[r2SCAN ΔSCF on r2SCAN+rVV10 geometries] bare C54-TiSi2(001), C atom (in C12H29N3Ta; bonded to N and 3 C) of reacted Ta(NtBu)(NEt2)3 (split into C12H29N3Ta (on Si and Ti) and C4H10N (on Si and Ti)), coverage 0.64 per nm² (remark: not checked against measurements; the thin slab distorts; the surface is metastable, as it has a lower form; other products may be lower): core-level C 1s binding-energy shift (relative to C bonded to N and 3 C in gaseous Ta(NtBu)(NEt2)3, after adding the adsorbate-free surface's work function) = -0.78 eV, initial-state part of the C 1s shift (relative to C bonded to N and 3 C in gaseous Ta(NtBu)(NEt2)3, after adding the adsorbate-free surface's work function) = 0.81 eV, final-state (screening) part of the C 1s shift (relative to C bonded to N and 3 C in gaseous Ta(NtBu)(NEt2)3, after adding the adsorbate-free surface's work function) = -1.59 eV
[PBEsol ΔSCF on r2SCAN+rVV10 geometries] α-cristobalite SiO₂(101) surface with 4.9 single silanol groups per nm², C atom (in a molecule with no bond to the surface; bonded to H, 2 C and Ru; C-C 1.41 to 1.42 Å, C-Ru 2.22 Å; one of 6 alike) of intact adsorbed (benzene)(1,3-cyclohexadiene)ruthenium, coverage 0.61 per nm² (remark: not checked against measurements): core-level C 1s binding-energy shift (relative to C bonded to H, 2 C and Ru in gaseous Ru(C6H6)(chd), 1.41, 1.42 and 2.24 Å from its heavy neighbours) = 0.07 eV
[PBEsol ΔSCF on r2SCAN+rVV10 geometries] clean amorphous InGaZnO₄ surface, C atom (in C2H5O; bonded to 3 H and C) of reacted Si(OEt)4 (split into C6H15O3Si (on O and Zn) and C2H5O (on Zn)), coverage 0.86 per nm² (remark: not checked against measurements; one small patch, and a learned potential made the glass; other products may be lower): core-level C 1s binding-energy shift (relative to C bonded to 3 H and C in gaseous Si(OEt)4) = -0.34 eV
[r2SCAN ΔSCF on r2SCAN+rVV10 geometries] (2×2)-O/Ru(0001) (0.25 ML, hcp hollow), C atom (bonded to 2 H, C and Al; one of 3 alike) of intact adsorbed AlEt3, coverage 0.99 per nm² (remark: not checked against measurements): core-level C 1s binding-energy shift (relative to C bonded to 2 H, C and Al in gaseous AlEt3, after adding the adsorbate-free surface's work function) = -1.31 eV, initial-state part of the C 1s shift (relative to C bonded to 2 H, C and Al in gaseous AlEt3, after adding the adsorbate-free surface's work function) = 0.55 eV, final-state (screening) part of the C 1s shift (relative to C bonded to 2 H, C and Al in gaseous AlEt3, after adding the adsorbate-free surface's work function) = -1.86 eV
[r2SCAN ΔSCF on r2SCAN+rVV10 geometries] bare NiSi (010) substrate (Pnma axes, b < a, c), C atom (in C2H5; bonded to 3 H and C) of reacted ZnEt2 (split into C2H5Zn (on Ni and Si) and C2H5 (on Si)), coverage 0.44 per nm² (remark: not checked against measurements; the thin slab distorts; the surface is metastable, as it has a lower form; other products may be lower): C 1s XPS chemical shift from C bound to 3 H and one C in gas-phase Zn(C2H5)2, with the work function of the surface before adsorption added = -1.37 eV, initial-state part of the C 1s shift (relative to C bonded to 3 H and C in gaseous ZnEt2, after adding the adsorbate-free surface's work function) = 0.73 eV, final-state (screening) part of the C 1s shift (relative to C bonded to 3 H and C in gaseous ZnEt2, after adding the adsorbate-free surface's work function) = -2.10 eV
[PBEsol ΔSCF on r2SCAN geometries] 4H-SiC (space group No. 186), F atom occupying a C lattice site (FC), 4H polytype, charge +1, on the C site with 4 Si at 1.89 Å, atom: C with 4 Si at 1.86 to 1.91 Å, 3.2 Å from the defect (remark: such values missed their lab check): carbon 1s core-electron binding energy minus its value at the same site in the defect-free lattice = 0.75 eV, C 1s core-level binding energy shift relative to the average over C sites in the perfect crystal = 0.72 eV
[r2SCAN ΔSCF on r2SCAN+rVV10 geometries] monoclinic HfO₂(-111) hydroxylated to 2.3 bridged and 2.3 terminal OH groups/nm², C atom (bonded to 2 C and F) of intact adsorbed hexafluorobutadiene, coverage 0.76 per nm² (remark: not checked against measurements; a bond of the surface opens): core-level C 1s binding-energy shift (relative to C bonded to 2 C and F in gaseous C4F6) = -1.92 eV, initial-state part of the C 1s shift (relative to C bonded to 2 C and F in gaseous C4F6) = -0.60 eV, final-state (screening) part of the C 1s shift (relative to C bonded to 2 C and F in gaseous C4F6) = -1.32 eV
[PBEsol ΔSCF on r2SCAN+rVV10 geometries] bare Mo(110), C atom (bonded to 3 H and C) of intact adsorbed RuCpEt(CO)2, coverage 0.89 per nm² (remark: not checked against measurements): core-level C 1s binding-energy shift (relative to C bonded to 3 H and C in gaseous RuCpEt(CO)2, after adding the adsorbate-free surface's work function) = -0.83 eV